DFT results

Compound	Space group	System	experiment	Theory	Remark	Calculated minimum direct band gap [eV]
LiBi2NbO6	No. 6	+3% equibiaxial strain in (010)	-	r2SCAN+rVV10	-	2.983
In4TeSe2S	No. 156	-	-	GW (G0W0@PBE)	-	0.795
ScGe2SbTe5	No. 156	-2.4% equibiaxial strain in (0001)	-	B3LYP	doubtful: the step to a band edge, which was taken from another method's bands, may not hold here	1.145
Ga3YN4	No. 8	-	-	HSE06@PBE	-	2.584
ScAlN2	No. 115	-	-	GW (G0W0@PBE)	-	4.160
TiSiC2	No. 186	-	-	r²SCAN	-	1.208
2H-SnS2	P-3m1	-	smallest direct gap = 2.88 eV (CdI2 type (C6), direct transition, optical absorption)	PBEsol+D3	-	1.679
AuI (gold(I) iodide)	-	2D form	-	PBE0@PBE	-	3.920
MgSn3O4	No. 25	at a pressure of 4.5 GPa	-	r2SCAN+rVV10	doubtful: the gap is so narrow that the bands may be crossed or inverted	1.862
TiSn3O8	No. 121	-	-	vdW-DF-cx	-	1.543
GeSi6C7	No. 160	uniaxial strain ∥ [11-20]: +0.5%	-	GGA-PBEsol	-	2.991
BaSrZr2O6	No. 38	+1.2% equibiaxial strain in (001)	-	HSE06@PBE	-	5.359